Calculated properties

DFT (r2SCAN) predicts that helium trapped by the silicon vacancy in cubic cobalt monosilicide (CoSi) (P213) (He next to 7 Co and 6 Si) has a shortest He-Co distance of 2.37 Å, a shortest He-Si distance of 2.62 Å and a distance of He from the nearest ideal Si site (a vacated one) of 0.02 Å.